## As-terminated GaAs(001) capped with Al₂O₃, As atom (bonded to 1 Al at 2.41 Å and 2 Ga at 2.42 to 2.43 Å; 0.7 Å into the GaAs from the interface) in a stack
PBEsol ΔSCF on HSE06 geometries results
remark: atoms' shifts narrowly missed their lab check; one small model of the interface
arsenic 3d binding energy minus its average over the interior of the GaAs: -0.54 eV
initial-state As 3d binding-energy shift with respect to the average line position in the GaAs interior: -0.67 eV
As 3d binding-energy shift due to final-state effects (reference: average line inside the GaAs): 0.13 eV

## reaction Al(N(CH3)2)Cl2* → AlCl2* + N(CH3)2* on Al-terminated θ-CuAl2(001)
rev-vdW-DF2 results
remark: this method missed its lab check
activation energy from the adsorbed reactant: 0.99 eV
transition-state energy referenced to the vapour-phase reactant: -1.30 eV